Simulation summary

| Crystal | Space group | System | Theory | Remark | Substitution energy E_sub [eV] |
|---|---|---|---|---|---|
| ordered Sn0.25Si0.25Ge0.5 | R3m | B atom occupying a Si lattice site (BSi), 1-in-7 replacement | PBE | - | 1.09 |
| dicopper oxide | Pn-3m | Mg atom occupying a Cu lattice site (MgCu), 1-in-16 replacement | PBEsol | - | -1.51 |
| ordered In0.4Al0.6P0.8As0.2 | R3m | Mg atom occupying an In lattice site (MgIn) (next to 4 P), 1-in-8 replacement | MACE-MPA-0 (machine-learned potential) | - | -0.59 |
| lithium aluminum disulfide | R3m | Mg atom occupying an Al lattice site (MgAl), 1-in-7 replacement | PET-OMat-S (machine-learned potential) | - | 0.21 |
| ordered Hf0.75Zr0.25O2 | Pmm2 | N atom occupying an O lattice site (NO) (site 6 of 6), 1-in-16 replacement | PBE | - | 5.56 |
| Ti2Cl3Br3 | - | Sn substituting for Ti in a sheet, 1 in 8 | PBE | - | 1.72 |
| WHf3Se8 | Pmm2 | Br substituting for Se (site 2 of 4), 1 in 16 | optB88-vdW | doubtful: it includes the strain energy of another functional's geometry | -0.68 |
| B2AlAsSb2 | P3m1 | Bi atom occupying a Sb lattice site (BiSb) (4-fold site), 1-in-8 replacement | PBEsol | - | 0.78 |
| ordered PbS0.25Se0.5Te0.25 | Pmmm | P atom occupying a S lattice site (PS), 1-in-4 replacement | MACE-MPA-0 (machine-learned potential) | - | 1.70 |
| MoAl5 | P6322 | Cd atom occupying an Al lattice site (CdAl) (site 2 of 3), 1-in-30 replacement | PET-OMAD-S (machine-learned potential) | - | 1.07 |
| 2H-stannic sulfide | - | Hf atom occupying a Sn lattice site (HfSn), 1-in-9 replacement | PBEsol | doubtful: it includes the strain energy of another functional's geometry | -2.82 |
| ordered W0.5Mo0.5Se0.25Te1.75 | Pm | Sb atom occupying a Te lattice site (SbTe) (site 5 of 7), 1-in-14 replacement | optB88-vdW | doubtful: it includes the strain energy of another functional's geometry | 0.86 |
| La2Mg17 | R-3m | Ba substituting for La, 1 in 4 | PET-MAD-S 1.6 (machine-learned potential) | - | 0.23 |
| zinc-blende Si0.5Ge0.5 | - | P atom occupying a Ge lattice site (PGe), 1-in-16 replacement | PBE | - | 0.48 |
| Ga2AlP2Sb | Imm2 | Ge atom occupying a Ga lattice site (GeGa) (next to 2 P and 2 Sb), doped at 1 in 10, biaxially strained by -2.25% in the (001) plane (tetragonal {001}) | r²SCAN | doubtful: it includes the strain energy of another functional's geometry | 1.66 |
| Ca2NCl | P-3m1 | O substituting for N, 1 in 9 | LDA | doubtful: it includes the strain energy of another functional's geometry | -2.56 |
| ordered Sn0.25Si0.75 | P-3m1 | P atom occupying a Si lattice site (PSi) (next to 4 Si), 1-in-24 replacement | PBE | doubtful: it includes the strain energy of another functional's geometry | 0.25 |
| SnSi5C6 | P3m1 | P atom occupying a C lattice site (PC) (site 2 of 6), 1-in-24 replacement | BLYP | doubtful: it includes the strain energy of another functional's geometry | 2.37 |
| CdZn5O6 | Pmm2 | Cu atom occupying a Zn lattice site (CuZn) (site 1 of 3), 1-in-10 replacement | PBE | - | 2.40 |
| ZrTaC2 | R-3m | N atom occupying a C lattice site (NC), 1-in-14 replacement | PBEsol | - | -1.64 |
| ZrNi4Sn | F-43m | Sb atom occupying a Sn lattice site (SbSn), 1-in-4 replacement | PBEsol | - | 0.29 |
| SrHfP2 | R-3m | Ba atom occupying a Sr lattice site (BaSr), 1-in-7 replacement | r²SCAN | - | 0.48 |
| niobium(II) oxide | Pm-3m | Sb atom occupying a Nb lattice site (SbNb), 1-in-12 replacement | PBEsol | - | 3.84 |
| hcp cobalt metal | P63/mmc | substitutional Fe (FeCo), 1-in-36 replacement | PBE | doubtful: it includes the strain energy of another functional's geometry | 0.14 |
| Ti3Se4 | P63/m | S atom occupying a Se lattice site (SSe) (4-fold site), 1-in-16 replacement | PBEsol | - | -0.44 |
| Sn2Ge3Si3 | P3m1 | In substituting for Ge (site 3 of 3), 1 in 12 | PBE+rVV10L | doubtful: it includes the strain energy of another functional's geometry | 0.64 |
| ThSiS | I4/mmm | As atom occupying a Si lattice site (AsSi), 1-in-10 replacement | LDA | doubtful: it includes the strain energy of another functional's geometry | -0.81 |
| SnMoSe4 | P-6m2 | As atom occupying a Se lattice site (AsSe) (next to 3 Mo), 1-in-16 replacement | PBE+D3(BJ) | - | 0.92 |
| antiperovskite Ca3SnO | - | P atom occupying an O lattice site (PO), 1-in-7 replacement | PBE | - | 4.91 |
| Si8C7Ge | Pm | B atom occupying a Si lattice site (BSi) (site 1 of 8), 1-in-16 replacement | PBE | - | 0.65 |
| PtPdTe2S2 | Pm | Br atom occupying a Te lattice site (BrTe) (3-fold site), 1-in-8 replacement | PET-OMat-S (machine-learned potential) | doubtful: it includes the strain energy of another functional's geometry | 0.09 |
| SnGe5Si2 | P3m1 | Ga substituting for Sn, 1 in 4 | PBE | - | -0.17 |